Calculated properties

At the r2SCAN+rVV10 level, trigonal CdS (cadmium sulfide) (P3$_2$21, No. 154) (remark: doubtful) shows a highest zone-center phonon frequency of the computed cell of 281.5 cm^-1.